First-principles data

an O vacancy with added N near the interface of amorphous Al2O3 on amorphous InGaZnO4, 1.2 Å into the amorphous Al2O3 from interface 1 by TASK (remark: one site in one model; the glass itself may hold the carrier; includes a wider rearrangement of the stack; an unsure charge correction; the same calculation in HSE06 missed its lab check) → trap energy E$_{T}$ − E$_{V}$ for the +4/+2 transition, with respect to the a-InGaZnO$_{4}$ valence band 0.27 eV
oxygen vacancy with incorporated hydrogen near the interface of amorphous SiO$_{2}$ on amorphous InGaZnO$_{4}$, model 2, in the amorphous SiO$_{2}$, 1.7 Å away from interface 1 by TASK (remark: one site in one model; a metastable level in HSE06; the passivant doesn't stay bonded at the defect; a nearby site is lower; a lower state of another sort isn't counted; includes a wider rearrangement of the stack; its depth differs with its charge; the same calculation in HSE06 missed its lab check) → trap energy E$_{T}$ − E$_{V}$ for the +1/-1 transition, with respect to the a-InGaZnO$_{4}$ valence band 1.70 eV